Calculated properties

Crystal; Space group; System; Theory; Remark; Result
Ba₅SnTe₆ (barium tin telluride); C2/m; N_Te, 4i site at (0.26, 0, 0.74), under the growth conditions most favorable for the defect; r2SCAN+rVV10 with HSE06 band edges; further charges may be stable; E_form (EF at midgap) 4.08 eV
CeCo₂Si₂ (cerium cobalt silicide); I4/mmm; (101) surface, outermost layer Si, subsurface Co; r²SCAN; -; displacement of surface silicon atoms away from the middle of the slab -0.02 Å
SrGe₂P₂; P4₂mc; V_P; r2SCAN with HSE06 band edges; -; "unpaired electron number in the q = +1 state 0.00; unpaired electron number in the q = 0 state 1; unpaired electron number in the q = -1 state 0.00"
alpha-TiNI; Pmmn; Ti vacancy, in equilibrium with the phases into which the crystal would decompose; r2SCAN+rVV10 with HSE06 band edges; further charges may be stable; E_form (EF at midgap) 3.56 eV
kesterite copper zinc tin sulphide; -; neutral V_Zn, Zn-rich; r²SCAN; -; "formation energy without structural relaxation 2.60 eV; net magnetic moment change Δμ 0.0 Bohr magnetons"
Li₂Ta₄O₁₁ (lithium tantalum oxide); R-3c; neutral V_O, Wyckoff position 12c at (0, 0, 0.09), O-rich limit; r²SCAN; -; ΔEf 5.00 eV
La3CuGeS7; P63; Cu on La's site; r2SCAN with HSE06 band edges; further charges may be stable; "E(−1/−2) - E_VBM 1.08 eV; E_CBM - E(−1/−2) 1.63 eV"
rubidium molybdenyl iodate; Pna2₁; Ta_Mo; DD-RSH-CAM; -; "E(+1/0) - E_VBM 1.84 eV; E_CBM - E(+1/0) 3.28 eV; E(0/−1) - E_VBM 2.49 eV; E_CBM - E(0/−1) 2.64 eV"
La₂WO₆ (lanthanum tungsten oxide); Pmn2₁; neutral V_La, under La-rich growth conditions, 2a site at x = 0, y = 0.04, z = 0; r²SCAN; -; "formation energy without structural relaxation 14.43 eV; net magnetic moment change Δμ 1 Bohr magnetons"
InGeSe; R-3m; Br_Se; HSE; -; "E(+1/0) - E_VBM 0.74 eV; E_CBM - E(+1/0) 0.01 eV"
spinel Y₂MgS₄; -; Y_Mg; HSE; further charges may be stable; "E(+1/0) - E_VBM 2.74 eV; E_CBM - E(+1/0) 0.04 eV"
NASICON-type RbSn₂(PO₄)₃; -; N_O, Wyckoff site 18f, x = 0.09, y = 0.86, z = 0.7, optimal growth conditions for forming this defect; r2SCAN with HSE06 band edges; -; "defect formation energy of the +1 charge state for EF at the valence band edge 1.29 eV; defect formation energy of the 0 charge state for EF at the valence band edge 2.69 eV; defect formation energy of the -1 charge state for EF at the valence band edge 5.85 eV"